Calculated properties

With r²SCAN+rVV10, we obtain for Zn3TeSe2 [Cc] a Zn 3d PDOS per atom integrated over occupied states of 10, a VBM-referenced center of mass of the occupied Zn 3d partial DOS of -6.68 eV, a Te 5s PDOS per atom integrated over occupied states of 1.9, a VBM-referenced center of mass of the occupied Te 5s partial DOS of -10.99 eV, a Te 5p PDOS per atom integrated over occupied states of 5.1 and a VBM-referenced center of mass of the occupied Te 5p partial DOS of -2.19 eV.

Calculations on CrRu5Ga4 [No. 123] with r2SCAN yield a Cr 3d PDOS per atom integrated over occupied states of 4.9, a centre of gravity of the occupied Cr 3d states with respect to the Fermi energy of -2.39 eV, a Ru 4d PDOS per atom integrated over occupied states of 7.4, a centre of gravity of the occupied Ru 4d states with respect to the Fermi energy of -2.31 eV, a Ga 4s PDOS per atom integrated over occupied states of 0.9 and a centre of gravity of the occupied Ga 4s states with respect to the Fermi energy of -7.54 eV.